Simulation summary

r²SCAN+U+rVV10 gives lead manganese oxide (PbMnO3) (P2/c, no. 13) a N(EF) with SOC of 0.09 per eV per atom.